Simulation summary

The reaction H2 → H* + H* on bare platinum(111) (at a gas pressure of 10 Pa, in a 1.07 nm² simulation cell) was studied in transition-state theory on rev-vdW-DF2//r²SCAN+rVV10 (remark: r2SCAN+rVV10 missed its lab check on barriers; assumes that the H is carried off; its electronic state is in doubt; no saddle was found), where its log10 of the net rate per site in s⁻¹, ignoring competing reactions (150 °C) equals 5.3, its log10 of the net rate per site in s⁻¹, ignoring competing reactions (250 °C) equals 5.2, its log10 of the net rate per site in s⁻¹, ignoring competing reactions (350 °C) equals 5.2 and its log10 of the net rate per site in s⁻¹, ignoring competing reactions (450 °C) equals 5.1.

Within transition-state theory on r²SCAN+rVV10, the reaction PH3 → PH2* + H* (with the H going to the surface's N, opening one of the surface's Si-N bonds) on non-crystalline Si3N4 with 4.3 surface NH2 and 4.3 surface NH per square nanometer (at a gas pressure of 10 Pa, in a 1.16 nm² simulation cell) (remark: this method missed its lab check on sticking probabilities; an unconfirmed saddle; its edge-sharing tetrahedra may be unusually reactive; one patch of a glass that a learned potential made; the product can fall back, so it assumes a further step that takes 1 s; the saddle may be that of another motion; the slab has a lower form; with estimated vibrations) is found to have a log10 of the net rate per site in s⁻¹, ignoring competing reactions (150 °C) of -13.0, a log10 of the net rate per site in s⁻¹, ignoring competing reactions (250 °C) of -12.7, a log10 of the net rate per site in s⁻¹, ignoring competing reactions (350 °C) of -12.5 and a log10 of the net rate per site in s⁻¹, ignoring competing reactions (450 °C) of -12.3.

The reaction Si-H* + MoO2Br2 → Si-Br* + MoHO2Br on H-terminated Si(100)-(2×1), one H per surface dimer atom (at a gas pressure of 10 Pa, in a 1.18 nm² simulation cell) was studied in transition-state theory on rev-vdW-DF2//r²SCAN+rVV10 (remark: this method missed its lab check on sticking probabilities; with estimated vibrations), where its log10 of the net rate per site in s⁻¹, ignoring competing reactions (150 °C) equals -8.3, its log10 of the net rate per site in s⁻¹, ignoring competing reactions (250 °C) equals -6.9, its log10 of the net rate per site in s⁻¹, ignoring competing reactions (350 °C) equals -6.0 and its log10 of the net rate per site in s⁻¹, ignoring competing reactions (450 °C) equals -5.3.

Within transition-state theory on rev-vdW-DF2//r²SCAN+rVV10, the reaction [C5H7O2]* + Ru(dmbd)(CO)3 → [C5H7O2]Ru(dmbd)(CO)2* + CO (Ru(dmbd)(CO)3 = tricarbonyl(2,3-dimethylbutadiene)ruthenium) at a full inhibitor layer of acetylacetone (enol) (bound by Hacac → C5H7O2* + ½ H2; 2.5 per nm²), less one molecule per cell, on bare ruthenium(0001) (at a gas pressure of 10 Pa, in a 1.57 nm² simulation cell) (remark: not checked against measurements; a spectator ligand has slipped on or left its metal; from a constrained structure, not a true saddle; other bonds change too; the product can fall back, so it assumes a further step that takes 1 s; the products lie above the transition state; the top may be a constrained point on the way into the layer; with estimated vibrations) is found to have a log10 of the net rate per site in s⁻¹, ignoring competing reactions (150 °C) of -1.5, a log10 of the net rate per site in s⁻¹, ignoring competing reactions (250 °C) of -4.1 and a log10 of the net rate per site in s⁻¹, ignoring competing reactions (350 °C) of -5.8.

Within transition-state theory on optB88-vdW//r²SCAN+rVV10, the reaction Ru(dmbd)(CO)3 → Ru(dmbd)(CO)2* + CO (Ru(dmbd)(CO)3 = tricarbonyl(2,3-dimethylbutadiene)ruthenium) at a full inhibitor layer of bis(dimethylamino)dimethylsilane (bound by SiMe2(NMe2)2 + H* → SiC4H12N* + C2H7N; 0.7 per nm²) on model SiOCH: methylated a-SiO2, 2.8 Si-CH3 nm⁻², 1.4 OH nm⁻² (at a gas pressure of 10 Pa, in a 1.45 nm² simulation cell) (remark: not checked against measurements; a spectator ligand has slipped on or left its metal; from a constrained structure, not a true saddle; one patch of a glass that a learned potential made; the constraint may raise the top; the slab may have a lower form; the true top may be higher; with estimated vibrations) is found to have a log10 of the net rate per site in s⁻¹, ignoring competing reactions (150 °C) of -26.5, a log10 of the net rate per site in s⁻¹, ignoring competing reactions (250 °C) of -21.8 and a log10 of the net rate per site in s⁻¹, ignoring competing reactions (350 °C) of -18.5.

Within transition-state theory on rev-vdW-DF2//r²SCAN+rVV10, the reaction Mo(C6H6)2 → C12H11Mo* + H* (by C-H scission) at a full inhibitor layer of acetylacetone (enol) (bound by Hacac → C5H7O2* + ½ H2; 3.3 per nm²), less one molecule per cell, on bare Mo(110) (1.54 nm² cell, gas at 10 Pa) (remark: not checked against measurements; a spectator ligand has slipped on or left its metal; a structure isn't fully relaxed; assumes that the H is carried off; from a constrained structure, not a true saddle; with estimated vibrations) is found to have a log10 of the net rate per site in s⁻¹, ignoring competing reactions (150 °C) of -19.5, a log10 of the net rate per site in s⁻¹, ignoring competing reactions (250 °C) of -15.9 and a log10 of the net rate per site in s⁻¹, ignoring competing reactions (350 °C) of -13.5.

Within transition-state theory on ωB97M-V//r²SCAN+rVV10, the reaction O-H* + Ru(tmm)(CO)3 → O-Ru(CO)3(tmm·H)* (Ru(tmm)(CO)3 = tricarbonyl(trimethylenemethane)ruthenium) at a full inhibitor layer of acetylacetone (enol) (bound by Hacac + OH* → C5H7O2* + H2O; 3.1 per nm²), less one molecule per cell, on OH-terminated amorphous Ta2O5 (4.7 OH nm⁻²) (at a gas pressure of 10 Pa, in a 1.27 nm² simulation cell) (remark: not checked against measurements; one patch of a glass that a learned potential made; the product can fall back, so it assumes a further step that takes 1 s; the slab has a lower form; with estimated vibrations) is found to have a log10 of the net rate per site in s⁻¹, ignoring competing reactions (150 °C) of -5.4, a log10 of the net rate per site in s⁻¹, ignoring competing reactions (250 °C) of -7.1 and a log10 of the net rate per site in s⁻¹, ignoring competing reactions (350 °C) of -8.3.

Within transition-state theory on optB88-vdW//r²SCAN+rVV10, the reaction Ru(EtCp)2 → C14H17Ru* + H* (by C-H scission, on the surface's metal atoms; Ru(EtCp)2 = bis(ethylcyclopentadienyl)ruthenium) at a full inhibitor layer of trimethoxy(propyl)silane (bound by Si(nPr)(OMe)3 → SiC5H13O2* + CH3O*; 1.7 per nm²), less one molecule per cell, on bare TiN(100) (1.78 nm² cell, gas at 10 Pa) (remark: not checked against measurements; a higher saddle may lie on the way; assumes that the H is carried off; from a constrained structure, not a true saddle; its electronic state is in doubt; other bonds change too; with estimated vibrations) is found to have a log10 of the net rate per site in s⁻¹, ignoring competing reactions (150 °C) of -1.2, a log10 of the net rate per site in s⁻¹, ignoring competing reactions (250 °C) of -1.2 and a log10 of the net rate per site in s⁻¹, ignoring competing reactions (350 °C) of -1.2.

Within transition-state theory on r²SCAN+rVV10, the reaction [C4H12NSi]* + Mo(C6H6)2 → [C4H12NSi]Mo(C6H6)* + C6H6 at a full inhibitor layer of bis(dimethylamino)dimethylsilane (bound by SiMe2(NMe2)2 + H* → SiC4H12N* + C2H7N; 1.8 per nm²), less one molecule per cell, on OH-terminated amorphous Al2O3 (7.2 OH nm⁻²) (at a gas pressure of 10 Pa, in a 1.11 nm² simulation cell) (remark: not checked against measurements; a structure isn't fully relaxed; an unconfirmed saddle; one patch of a glass that a learned potential made; the slab has a lower form; with estimated vibrations) is found to have a log10 of the net rate per site in s⁻¹, ignoring competing reactions (150 °C) of -23.0, a log10 of the net rate per site in s⁻¹, ignoring competing reactions (250 °C) of -18.4 and a log10 of the net rate per site in s⁻¹, ignoring competing reactions (350 °C) of -15.3.

The reaction OH* + EtOH → OEt* + H2O (EtOH = ethanol) on Cu2O(100) surface bearing 5.6 bridging OH groups per nm², representing the native oxide of copper (at a gas pressure of 10 Pa, in a 1.43 nm² simulation cell) was studied in transition-state theory on optB88-vdW//r²SCAN+rVV10 (remark: r2SCAN+rVV10 missed its lab check on sticking probabilities; a lower path may exist), where its log10 of the net rate per site in s⁻¹, ignoring competing reactions (150 °C) equals -0.5, its log10 of the net rate per site in s⁻¹, ignoring competing reactions (250 °C) equals -0.5, its log10 of the net rate per site in s⁻¹, ignoring competing reactions (350 °C) equals -0.4 and its log10 of the net rate per site in s⁻¹, ignoring competing reactions (450 °C) equals -0.3.

The reaction Hf(NMe2)4 → C8H23HfN4* + H* (by C-H scission; Hf(NMe2)4 = tetrakis(dimethylamido)hafnium) at a full inhibitor layer of methoxytrimethylsilane (bound by SiMe3(OMe) → SiC4H11O* + ½ H2; 2.7 per nm²), less one molecule per cell, on bare tungsten(110) (at a gas pressure of 10 Pa, in a 1.48 nm² simulation cell) was studied in transition-state theory on optB88-vdW//r²SCAN+rVV10 (remark: not checked against measurements; assumes that the H is carried off; its electronic state is in doubt; with estimated vibrations), where its log10 of the net rate per site in s⁻¹, ignoring competing reactions (150 °C) equals -0.2, its log10 of the net rate per site in s⁻¹, ignoring competing reactions (250 °C) equals -1.4 and its log10 of the net rate per site in s⁻¹, ignoring competing reactions (350 °C) equals -2.2.

The reaction MoCl5 → MoCl4* + Cl* at a full inhibitor layer of acetylacetone (enol) (bound by Hacac + OH* → C5H7O2* + H2O; 2.0 per nm²) on OH-terminated amorphous TiO2 (4.1 OH nm⁻²) (at a gas pressure of 10 Pa, in a 1.46 nm² simulation cell) was studied in transition-state theory on HSE06-D3(BJ)//r²SCAN+rVV10 (remark: not checked against measurements; from a constrained structure, not a true saddle; in the adsorbed product the ligand only bridges to the surface; one patch of a glass that a learned potential made; the product can fall back, so it assumes a further step that takes 1 s; the top may be a constrained point on the way into the layer; with estimated vibrations), where its log10 of the net rate per site in s⁻¹, ignoring competing reactions (250 °C) equals -1.0, its log10 of the net rate per site in s⁻¹, ignoring competing reactions (400 °C) equals -3.9 and its log10 of the net rate per site in s⁻¹, ignoring competing reactions (550 °C) equals -5.8.

Within transition-state theory on r²SCAN+rVV10, the reaction O-H* + MoO2Cl2 → O-MoO2Cl* + HCl at a full inhibitor layer of acetic acid (bound by AcOH + OH* → C2H3O2* + H2O; 3.4 per nm²), less one molecule per cell, on model native oxide of W: a-WO3, 4.1 OH nm⁻² (at a gas pressure of 10 Pa, in a 1.46 nm² simulation cell) (remark: not checked against measurements; a structure isn't fully relaxed; one patch of a glass that a learned potential made; with estimated vibrations) is found to have a log10 of the net rate per site in s⁻¹, ignoring competing reactions (250 °C) of -0.5, a log10 of the net rate per site in s⁻¹, ignoring competing reactions (400 °C) of -0.5 and a log10 of the net rate per site in s⁻¹, ignoring competing reactions (550 °C) of -0.4.

Within transition-state theory on rev-vdW-DF2//r²SCAN+rVV10, the reaction Hf(NMe2)4 → HfC8H24N4(H)* (in which the surface's O-H bond parts, with what it took from the surface in brackets; Hf(NMe2)4 = tetrakis(dimethylamido)hafnium) at a full inhibitor layer of pyrrole (bound by pyrrole + OH* → C4H4N* + H2O; 3.3 per nm²) on amorphous HfO2 with 6.7 OH per nm² (1.19 nm² cell, gas at 10 Pa) (remark: not checked against measurements; from a constrained structure, not a true saddle; one patch of a glass that a learned potential made; the product can fall back, so it assumes a further step that takes 1 s; the top may be a constrained point on the way into the layer; with estimated vibrations) is found to have a log10 of the net rate per site in s⁻¹, ignoring competing reactions (150 °C) of -5.0, a log10 of the net rate per site in s⁻¹, ignoring competing reactions (250 °C) of -7.9 and a log10 of the net rate per site in s⁻¹, ignoring competing reactions (350 °C) of -10.0.

Within transition-state theory on r²SCAN+rVV10, the reaction MoCl5 → MoCl4* + Cl* at a full inhibitor layer of aniline (bound by aniline → C6H6N* + ½ H2; 2.0 per nm²), less one molecule per cell, on bare Co(0001) (1.47 nm² cell, gas at 10 Pa) (remark: not checked against measurements; an unconfirmed saddle; the product can fall back, so it assumes a further step that takes 1 s; with estimated vibrations) is found to have a log10 of the net rate per site in s⁻¹, ignoring competing reactions (250 °C) of 1.1, a log10 of the net rate per site in s⁻¹, ignoring competing reactions (400 °C) of 0.8 and a log10 of the net rate per site in s⁻¹, ignoring competing reactions (550 °C) of 0.7.